Calculated properties

According to HSE06, tetragonal Ba2TaO4 (I4/mmm, no. 139) (at 2 GPa) (remark: without LO-TO splitting) has a top zone-centre optical mode of 558 cm-1.
At the r2SCAN level, orthorhombic TiNi5 (Cmmm, no. 65) (remark: without LO-TO splitting) shows a top zone-centre optical mode of 282 cm-1.
According to PBEsol, Hg5ZnS5Te (Cm) (remark: without LO-TO splitting) has a top zone-centre optical mode of 369 cm-1.
At the BEEF-vdW level, tetragonal CaMgAu2Ga (I-4m2, no. 119) (remark: without LO-TO splitting) shows a top zone-centre optical mode of 244 cm-1.